Computed values

formula & case & functional & remark & core-level O 1s binding energy (from the vacuum level of the adsorbate-free surface, calibrated to one measured line) [eV] & core-level O 1s binding-energy shift (relative to the substrate's own line) [eV] \\
\hline
silanol-terminated α-quartz SiO₂(0001) slab (geminal SiOH: 9.7 nm⁻²) & surface O atom (bonded to Si; accepting an H bond from N, accepting an H bond from O; 0.3 Å below the adsorbate-free surface's top heavy atom) beside reacted HfCp(NMe2)3 (turned into C11H25HfN3 (with H2 from the slab, on O)), θ = 0.70 nm⁻² & HSE06 ΔSCF on r2SCAN+rVV10 geometries & its lab check passed, but had no case like this; other products may be lower & 535.17 & -2.81 \\